Computed values

compound; symmetry; system; theory; work function Φ [eV]
Zr3CdO; Cmcm; (021) surface; DFT (r2SCAN); 4.1